crystal  symmetry  system  functional  remark  result  measured
Zr2RuGe2(100)  P4/mbm  9.7-Å-thick slab  PBEsol  -  density of states within about 0.2 eV of the Fermi energy 0.707 states/eV per atom  -
In3Ga3As2Sb4  Pmm2  zinc dopant on a gallium site (Zn_Ga) (site 1 of 3), 1 out of 6  TPSS  doubtful: it includes the strain energy of another functional's geometry  ΔE_sub 0.5 eV  -
BaSr2Ga2Al3  P63/mmc  mercury dopant on a gallium site (Hg_Ga), 1 out of 8  r2SCAN  doubtful  ΔE_sub 0.1 eV  -
orthorhombic tungsten diphosphide  -  -  N12  -  density of states within about 0.4 eV of the Fermi energy 0.195 states/eV per atom  -
Ti5Sb(010)  Cmmm  13.0-Å-thick slab  r²SCAN+SOC  -  WF 4.4 eV  -
cubic scandia  Ia-3  lutetium dopant on a scandium site (Lu_Sc) (site 1 of 2), 1 out of 16  LDA  -  calculated largest gap near EF 3.681 eV; calculated energy gap between occupied and unoccupied states 3.681 eV  undoped Sc2O3 (cubic, Ia-3): band gap 6.0 eV
TiRu2RhAl2  P4mm  -  rMS-RPBEl  -  density of states within about 0.4 eV of the Fermi energy 0.380 states/eV per atom  -
ordered Sn0.5Ge0.25Si0.25  Pm  -  PBEsol  without LO-TO splitting  ω_max(Γ) 354 cm-1  -
tetragonal barium tungstate  -  iron dopant on a tungsten site (Fe_W), 1 out of 4  r²SCAN+rVV10  -  calculated largest gap near EF 1.850 eV; calculated energy gap between occupied and unoccupied states 1.850 eV  -
YO (yttrium monoxide)  R-3m  (11-20) surface plane, 10.7-Å-thick slab  r²SCAN+rVV10  -  WF 2.8 eV  -
Fr2TlRhF6(110)  Fm-3m  9.8-Å-thick slab  PET-MAD-S 1.6 (machine-learned potential)  -  surface energy 0.4 J/m^2  -
Rb2SrSnTe4(001)  I-42m  11.9-Å-thick slab  r2SCAN  -  ionization potential 5.2 eV  -
Hf2MnRh(110)  P4/mmm  4.5-Å-thick slab  PET-OMat-S (machine-learned potential)  -  surface energy 1.8 J/m^2  -
CaAl4  I4/mmm  La substituting for Ca, 1 in 9  BEEF-vdW  -  density of states within about 0.4 eV of the Fermi energy 0.365 states/eV per atom  -
CsSr2O6I  R3  -  PBEsol  -  bulk modulus B0 62 GPa  -
La2YNi(110)  P4mm  4.9-Å-thick slab  vdW-DF  -  calculated electronic band gap 0.0 eV  -